DFT results

Si (space group Fd-3m), ordered alloy with Se on 1 of 16 Si sites, neutral Si15Se cell of symmetry R3m, in tension along [111], other stresses relaxed; r2SCAN meta-GGA (remark: the cell distorts with no load, and only one orientation of that was followed; a metastable form, as the cell has a lower one with no load); relative change in volume ΔV/V0 under 1% tensile strain 0.6 %; relative change in volume ΔV/V0 under 2.5% tensile strain 1.5 %; relative change in volume ΔV/V0 under 5% tensile strain 3.1 %; relative change in volume ΔV/V0 under 7.5% tensile strain 4.7 %; relative change in volume ΔV/V0 under 10% tensile strain 6.6 %; relative change in volume ΔV/V0 under 12.5% tensile strain 8.5 %
intermetallic TiAl (space group P4/mmm, #123), L1_0 structure, (001) plane stretched equally in both in-plane directions, free to relax along its normal; r2SCAN meta-GGA (remark: run without spin, though a magnetic state lies lower at the highest stress; past the first instability in r2SCAN); ΔV/V0 at 8% biaxial strain 5.4 %; ΔV/V0 at 9% biaxial strain 5.3 %; ΔV/V0 at 10% biaxial strain 4.2 %
InAs (space group F-43m), in hydrostatic tension; r2SCAN meta-GGA; ΔV/V0 at an average linear strain of 0.8% 2.4 %; ΔV/V0 at an average linear strain of 2% 6.1 %; ΔV/V0 at an average linear strain of 4% 12.5 %; ΔV/V0 at an average linear strain of 6% 19.1 %; ΔV/V0 at an average linear strain of 8% 26.0 %; ΔV/V0 at an average linear strain of 10% 33.1 %
GaSb (gallium antimonide) (space group F-43m, #216), (111)[11-2] shear at a constant hydrostatic pressure of 8 GPa, other stress components relaxed, stress and strain relative to the hydrostatic state; r2SCAN meta-GGA; ΔV/V0 at shear strain γ = 21% -1.3 %; ΔV/V0 at shear strain γ = 24.5% -1.8 %; ΔV/V0 at shear strain γ = 28% -2.5 %
AlP (space group F-43m), in shear on (111) along [1-10], other stresses relaxed; r2SCAN meta-GGA; ΔV/V0 at shear strain γ = 21% -1.7 %; ΔV/V0 at shear strain γ = 24.5% -2.4 %; ΔV/V0 at shear strain γ = 28% -3.3 %; ΔV/V0 at shear strain γ = 31.5% -4.2 %; ΔV/V0 at shear strain γ = 35% -5.4 %; ΔV/V0 at shear strain γ = 38.5% -6.8 %
NbSi2 (niobium silicide) (space group P6222, #180), C40-type structure, tensile axis [2-1-10], uniaxial stress state; r2SCAN meta-GGA; relative change in volume ΔV/V0 under 15% tensile strain 10.9 %; relative change in volume ΔV/V0 under 17.5% tensile strain 12.5 %; relative change in volume ΔV/V0 under 20% tensile strain 14.1 %; relative change in volume ΔV/V0 under 22.5% tensile strain 15.7 %
Si2N2O (space group Cmc21, #36), sinoite structure (c < b < a), shear system (001)[010], all other stresses zero; r2SCAN meta-GGA; ΔV/V0 at shear strain γ = 1.4% 0.0 %; ΔV/V0 at shear strain γ = 3.5% -0.1 %; ΔV/V0 at shear strain γ = 7% -0.2 %; ΔV/V0 at shear strain γ = 10.5% -0.5 %; ΔV/V0 at shear strain γ = 14% -1.0 %; ΔV/V0 at shear strain γ = 17.5% -1.6 %
Mo2C (molybdenum carbide) (space group Pbcn, #60), ζ-Fe2N-type (a < c < b), shear on the (010) plane in the [001] direction, all other stress components relaxed; r2SCAN meta-GGA; ΔV/V0 at shear strain γ = 1.4% 0.0 %; ΔV/V0 at shear strain γ = 3.5% 0.1 %; ΔV/V0 at shear strain γ = 7% 0.2 %; ΔV/V0 at shear strain γ = 10.5% 0.5 %; ΔV/V0 at shear strain γ = 14% 0.9 %; ΔV/V0 at shear strain γ = 17.5% 1.2 %
intermetallic CuAl2 (space group I4/mcm, #140), C16-type structure, tensile axis [110], uniaxial stress state; r2SCAN meta-GGA (remark: the structure may change to another form before the highest stress; past the first instability in r2SCAN); relative change in volume ΔV/V0 under 15% tensile strain 7.1 %; relative change in volume ΔV/V0 under 17.5% tensile strain 8.1 %; relative change in volume ΔV/V0 under 20% tensile strain 9.2 %; relative change in volume ΔV/V0 under 22.5% tensile strain 10.6 %; relative change in volume ΔV/V0 under 25% tensile strain 11.7 %; relative change in volume ΔV/V0 under 26.2% tensile strain 12.2 %
TaSi2 (tantalum silicide) (space group P6222, #180), C40 crystal, shear plane (0001), shear direction [-12-10], cell otherwise free to relax; r2SCAN meta-GGA; ΔV/V0 at shear strain γ = 20% 1.1 %; ΔV/V0 at shear strain γ = 20.5% 1.2 %; ΔV/V0 at shear strain γ = 21% 1.2 %; ΔV/V0 at shear strain γ = 21.4% 1.3 %; ΔV/V0 at shear strain γ = 21.9% 1.4 %; ΔV/V0 at shear strain γ = 22.8% 1.8 %
In (space group I4/mmm, #139), body-centred tetragonal structure, in shear on (011) along [1-11], other stresses relaxed; r2SCAN meta-GGA (remark: in r2SCAN the structure is unstable, or nearly so, even before it's strained); ΔV/V0 at shear strain γ = 1.4% 0.0 %; ΔV/V0 at shear strain γ = 3.5% 0.1 %; ΔV/V0 at shear strain γ = 5.2% 0.2 %; ΔV/V0 at shear strain γ = 6.1% 0.3 %; ΔV/V0 at shear strain γ = 7% 0.3 %; ΔV/V0 at shear strain γ = 7.4% 0.3 %